First-principles data

When BiSb9 (Cm) is calculated with r2SCAN+rVV10, the ρ × λ (worst axis) is 129 ×10⁻¹⁶ Ω m².

We ran DFT-r2SCAN on Mg5In2Sn2 (C2/m) and found that its ρ × λ (worst axis) is 19.5 ×10⁻¹⁶ Ω m².